First-principles data

compound, symmetry, system, theory, remark, result
tetragonal hafnium(IV) silicate, "I4₁/amd, no. 141", "(Si(Hf) + Ti(Hf)) complex, defect charge of 0", r2SCAN, such values missed their lab check, "initial-state O 1s ΔBE referenced to the defect-free host (1 atom, distance to defect center 3.2 Å, algebraic minimum over 2 nonequivalent sites at that distance) -0.79 eV; initial-state O 1s core-level shift (CLS, binding-energy scale) from pristine bulk for one atom in the shell 3.2 Å from the defect center, higher in value of the shell's 2 site classes 0.51 eV; O 1s binding energy shift relative to defect-free bulk in the initial-state approximation (single atom 3.3 Å from the defect centre) 0.95 eV; O 1s binding energy shift relative to defect-free bulk in the initial-state approximation (single atom 3.5 Å from the defect centre) 0.71 eV; O 1s binding energy shift relative to defect-free bulk in the initial-state approximation (single atom 3.6 Å from the defect centre) 0.04 eV; O 1s binding energy shift relative to defect-free bulk in the initial-state approximation (single atom 3.7 Å from the defect centre) 0.02 eV"
baddeleyite-type hafnium(IV) oxide, -, "(Sn(Hf) + Sr(Hf)) complex, defect charge of -2", r2SCAN, such values missed their lab check, "O 1s binding energy shift relative to defect-free bulk in the initial-state approximation (single atom 0.9 Å from the defect centre) -0.85 eV; O 1s binding energy shift relative to defect-free bulk in the initial-state approximation (single atom 2.2 Å from the defect centre) -0.22 eV; O 1s binding energy shift relative to defect-free bulk in the initial-state approximation (single atom 2.4 Å from the defect centre) -0.15 eV; O 1s binding energy shift relative to defect-free bulk in the initial-state approximation (single atom 2.6 Å from the defect centre) -0.79 eV; O 1s binding energy shift relative to defect-free bulk in the initial-state approximation (single atom 3.1 Å from the defect centre) -0.67 eV; O 1s EB(defective) − EB(pristine), initial state only, single atom, 3rd highest value of 3 kinds of site at 3.2 Å from the defect centre -1.08 eV"
alpha-aluminum(III) oxide, "R3̄c, no. 167", "(F(O) + Hf(Al)) complex, defect charge of -2", r2SCAN, such values missed their lab check, "O 1s binding energy shift relative to defect-free bulk in the initial-state approximation (single atom 3.1 Å from the defect centre) -0.83 eV; initial-state O 1s ΔBE referenced to the defect-free host (1 atom, distance to defect center 3.2 Å, algebraic minimum over 2 nonequivalent sites at that distance) -1.24 eV; initial-state O 1s core-level shift (CLS, binding-energy scale) from pristine bulk for one atom in the shell 3.2 Å from the defect center, higher in value of the shell's 2 site classes -1.16 eV; O 1s binding energy shift relative to defect-free bulk in the initial-state approximation (single atom 3.4 Å from the defect centre) -1.13 eV; O 1s binding energy shift relative to defect-free bulk in the initial-state approximation (single atom 3.5 Å from the defect centre) -0.70 eV"
bixbyite diindium trioxide, -, "(Ti(In) + Zn(In)) complex, Q = 0 e, one In site with CN = 6, d(In–O) = 2.18 Å, the other with CN = 6, d(In–O) = 2.13–2.23 Å", r2SCAN, such values missed their lab check, "O 1s binding energy shift relative to defect-free bulk in the initial-state approximation (single atom 1.4 Å from the defect centre) -0.03 eV; O 1s binding energy shift relative to defect-free bulk in the initial-state approximation (single atom 1.5 Å from the defect centre) -0.08 eV; initial-state ΔEB(O 1s) w.r.t. perfect crystal (avg. of 2 atoms at r = 2.6 Å from defect center, lower-valued of 2 site types at this r) -0.01 eV; initial-state O 1s core-level shift (CLS, binding-energy scale) from pristine bulk for one atom in the shell 2.6 Å from the defect center, higher in value of the shell's 2 site classes 0.05 eV; O 1s binding energy shift relative to defect-free bulk in the initial-state approximation (single atom 2.9 Å from the defect centre) 0.03 eV; O 1s binding energy shift relative to defect-free bulk in the initial-state approximation (single atom 3.0 Å from the defect centre) -0.07 eV"
β-gallium sesquioxide, -, "(C(O) + Ti(Ga)) complex, charge state +1, O site with 3 Ga neighbours at 1.84–1.94 Å and Ga site with 6 O neighbours at 1.94–2.07 Å", r2SCAN, such values missed their lab check, O 1s binding energy shift relative to defect-free bulk in the initial-state approximation (single atom 4.5 Å from the defect centre) 0.48 eV; O 1s binding energy shift relative to defect-free bulk in the initial-state approximation (single atom 4.6 Å from the defect centre) 0.48 eV
rhombohedral perovskite lanthanum aluminium oxide, -, "(Mg(Al) + Hᵢ) complex, defect charge of 0", r2SCAN, such values missed their lab check, O 1s binding energy shift relative to defect-free bulk in the initial-state approximation (single atom 3.3 Å from the defect centre) 0.01 eV; O 1s binding energy shift relative to defect-free bulk in the initial-state approximation (single atom 3.6 Å from the defect centre) 0.00 eV; O 1s binding energy shift relative to defect-free bulk in the initial-state approximation (single atom 3.7 Å from the defect centre) -0.01 eV
HfZrO4, Pc, "Ga on Hf's site next to Ga on Hf's site, polar orthorhombic phase, Hf and Zr in alternate (001) planes, charge -2", r2SCAN, such values missed their lab check, "O 1s binding energy shift relative to defect-free bulk in the initial-state approximation (single atom 1.1 Å from the defect centre) -0.50 eV; O 1s binding energy shift relative to defect-free bulk in the initial-state approximation (single atom 1.6 Å from the defect centre) -0.92 eV; initial-state O 1s ΔBE referenced to the defect-free host (1 atom, distance to defect center 2.5 Å, algebraic minimum over 2 nonequivalent sites at that distance) -0.50 eV; initial-state O 1s core-level shift (CLS, binding-energy scale) from pristine bulk for one atom in the shell 2.5 Å from the defect center, higher in value of the shell's 2 site classes -0.39 eV; O 1s binding energy shift relative to defect-free bulk in the initial-state approximation (single atom 2.8 Å from the defect centre) -0.45 eV; initial-state O 1s ΔBE referenced to the defect-free host (1 atom, distance to defect center 2.9 Å, algebraic minimum over 2 nonequivalent sites at that distance) -0.35 eV"
monoclinic zirconium(IV) oxide, "P2₁/c, no. 14", "(Cl(O) + Ga(Zr)) complex, defect charge 0, O site with CN = 3, host d(O–Zr) = 2.05–2.16 Å", r2SCAN, such values missed their lab check, "initial-state O 1s ΔBE referenced to the defect-free host (1 atom, distance to defect center 2.1 Å, algebraic minimum over 2 nonequivalent sites at that distance) -0.19 eV; initial-state O 1s core-level shift (CLS, binding-energy scale) from pristine bulk for one atom in the shell 2.1 Å from the defect center, higher in value of the shell's 2 site classes -0.04 eV; O 1s binding energy shift relative to defect-free bulk in the initial-state approximation (single atom 2.3 Å from the defect centre) -0.23 eV; O 1s binding energy shift relative to defect-free bulk in the initial-state approximation (single atom 2.5 Å from the defect centre) -0.02 eV; O 1s binding energy shift relative to defect-free bulk in the initial-state approximation (single atom 2.7 Å from the defect centre) -0.56 eV; O 1s binding energy shift relative to defect-free bulk in the initial-state approximation (single atom 3.0 Å from the defect centre) 0.23 eV"
cubic yttrium sesquioxide, -, "(Ge(Y) + Si(Y)) complex, defect charge -2, Y site with CN = 6, host d(Y–O) = 2.25–2.33 Å", r2SCAN, such values missed their lab check, "initial-state O 1s ΔBE referenced to the defect-free host (1 atom, distance to defect center 3.6 Å, algebraic minimum over 2 nonequivalent sites at that distance) -0.92 eV; initial-state O 1s core-level shift (CLS, binding-energy scale) from pristine bulk for one atom in the shell 3.6 Å from the defect center, higher in value of the shell's 2 site classes -0.26 eV; O 1s binding-energy shift from the defect-free crystal in the initial-state approximation (average of 2 atoms 4.0 Å from the defect center) -0.94 eV; O 1s binding energy shift relative to defect-free bulk in the initial-state approximation (single atom 4.1 Å from the defect centre) -1.32 eV; O 1s binding energy shift relative to defect-free bulk in the initial-state approximation (single atom 5.1 Å from the defect centre) -1.23 eV"